Computed values

crystal & case & method & remark & net number of Ru atoms deposited per unit area per cycle at 400 °C [atoms/nm²] \\
\hline
Ru growth on Ru(0001) by thermal ALD with alternating pulses of Ru(acac)3 and N$_2$H$_4$ & doses: 10 Pa for 2 s then 100 Pa for 10 s, with 5 s purges, acac: acetylacetonate & a mean-field microkinetic model on r²SCAN+rVV10//rev-vdW-DF2 (worse than guessing on published processes) & this model missed its lab check; the model has no sink for the precursor's carbon, so any that stays limits growth; self-limited growth & 1.4 \\